{"compound": "Ni8O7", "space_group": "Pmmm", "method": "r2SCAN, with the LDA for the positron", "positron lifetime in the defect-free lattice [ps]": 109}